Computed values

When the reaction Hf(NH2)CpCl2* → Hf(NH2)Cl2* + (Cp)* on Hf/N-terminated HfN(100) is calculated with rev-vdW-DF2 (remark: this method puts whole depositions too far uphill), the ΔE_rxn (species adsorbed separately) is 0.58 eV.
When Ca/Si co-doped zinc-blende Al0.75Sc0.25N (2.08% Ca and 2.08% Si, as fractions of cation sites) (stress-free, one quasi-random Al34Sc12SiCaN48 cell) is calculated with HSE06 on r²SCAN+rVV10 geometries (remark: this method missed its lab check), the computed energy band gap (counting any defect levels) is 3.5 eV.
When a Hf atom (bonded to 6 O at 2.01 to 2.74 Å and 1 W at 3.22 Å; 2.0 Å from the defect's centre; 2.6 Å into the monoclinic HfO2(010) from the electrode's outer plane) at an O vacancy (1.9 Å into the monoclinic HfO2(010) from the electrode's outer plane) in a stack of W(110)/m-HfO2(010)/W(110) (+5.6 O/nm²) is calculated with LAK ΔSCF on r²SCAN geometries (remark: atoms' shifts narrowly missed their lab check; one small model of the interface; a final state screened by an electron from the metal, up to 1 eV under the poorly screened one; the shift's zero is unsure by a few tenths of an eV; the frozen core made Hf's shifts 21% too large in test molecules), the ΔEB(Hf 4f) with respect to the mean EB 3 to 5.5 Å from the metal in monoclinic HfO2(010) without the defect is -0.86 eV.
When gaseous InH2(OSiMe3) (name: dihydrido(trimethylsiloxo)indium) is calculated with G0W0@ωB97X-D3(BJ)//ωB97X-D3(BJ) (remark: not checked against measurements), the BE of occupied level 2 (levels counted from the highest, degeneracies grouped) is 11.0 eV, the BE of occupied level 3 (levels counted from the highest, degeneracies grouped) is 11.8 eV, the BE of occupied level 4 (levels counted from the highest, degeneracies grouped) is 12.2 eV, the BE of occupied level 5 (levels counted from the highest, degeneracies grouped) is 13.5 eV, the BE of occupied level 6 (levels counted from the highest, degeneracies grouped) is 13.8 eV and the BE of occupied level 7 (levels counted from the highest, degeneracies grouped) is 14.1 eV.
We ran rev-vdW-DF2 on subsurface interstitial P under the Ru(10-11) surface (1.5 P atoms/nm², most stable site 2.15 to 4.3 Å deep) (remark: metastable, as a structure with a displaced host atom lies over 1 eV lower) and found that its Δz of P from the topmost clean-surface atoms (positive outward) is -3.06 angstrom, its shortest P–Ru distance is 2.16 angstrom and its net Bader charge of P is 0.17 e.
We ran GGA-PBEsol on a single Zr adatom at a type-A step edge (square microfacet) of Pd(111) (remark: the same calculation in r2SCAN+rVV10 missed its lab check on metal adatoms; the adatom is metastable, as it's lower once it enters or rearranges the surface) and found that its E_ads at the step foot (vs. free atom, negative = bound) is -9.390 eV.
We ran r²SCAN on an extra Ir atom in methyl-doped organosilicate glass (SiCOH) at one CH3 to three Si (charge -1, mean over cells' lowest sites) (remark: the glass is a bond-switching model) and found that its net Bader charge of Ir is -0.49 e and its M_tot is 0.0 μB.
When gaseous Co(OAc)2 (name: bis(acetato)cobalt) is calculated with binary-encounter-Bethe (BEB) theory on G0W0 levels//ωB97X-D3(BJ) (remark: not checked against measurements), the total electron-impact ionization cross section at 100 eV is 18.5 Å², the total electron-impact ionization cross section at 200 eV is 16.1 Å², the total electron-impact ionization cross section at 500 eV is 10.3 Å² and the total electron-impact ionization cross section at 1000 eV is 6.46 Å².
When the etch step I(g) → I (on its neighbour Si and a further Si), with the surface's Si-Si parted (the first reaction of I• near the Si-Si back bond of (*Si)2(*SiH)SiI) on Si(100) 2×1 with both atoms of every dimer bearing one H (1.18 nm² cell) is calculated with HSE06-D3(BJ)//r²SCAN+rVV10 (remark: this method missed its lab check on barriers; a barrierless path may exist; a lower path may exist; another bond may react more easily; semilocal DFT tends to lower or remove radicals' barriers; the saddle may be that of another motion; without the halogen atom's spin-orbit coupling), the transition-state energy vs. reactants at infinite separation is -0.33 eV.
We ran vdW-DF2 on aniline adsorbed on Pt(111), with a quarter layer of O in fcc hollows (2×2) (coverage 0.94 per nm², intact) (remark: not checked against measurements; a bond of the surface opens) and found that its adsorption energy, negative when adsorption is favourable is 0.24 eV.
We ran rev-vdW-DF2//r²SCAN+rVV10 on the reaction O-HfCl3* + H2O → O-HfCl2(OH)* + HCl (co-reactant's ligand exchange; following O-H* + HfCl4 → O-HfCl3* + HCl; the grafted Hf is bonded to one O and one OH of the surface) on amorphous InGaZnO4 with 6.9 OH/nm² (1.16 nm² cell) (remark: not checked against measurements; one patch of a glass that a learned potential made; other bonds change too; the reference surface relaxed to a lower form) and found that its adsorption energy before reaction, E(adsorbed) − E(separated) is -1.10 eV, its reaction energy ΔE, separated reactants → separated products is 0.31 eV, its product-complex energy relative to the separated reactants (products adsorbed, not yet desorbed) is -0.27 eV and its ΔE_des of the gaseous product is 0.58 eV.
When dissolved Cr in tetragonal molybdenum silicide (MoSi2) (space group #139) (rich limits set by the pure elements or spontaneous vacancies, ignoring other compounds) is calculated with optB86b-vdW on r²SCAN geometries (remark: the same calculation in r2SCAN missed its lab check; may not be converged with the cell's size; this route is in doubt), the Mo-rich equilibrium activation enthalpy of diffusion via V_Mo, with its most stable site as the zero of energy is 9.52 eV and the Q (V_Mo mechanism, equilibrium, Si-rich, from the most stable site) is 8.15 eV.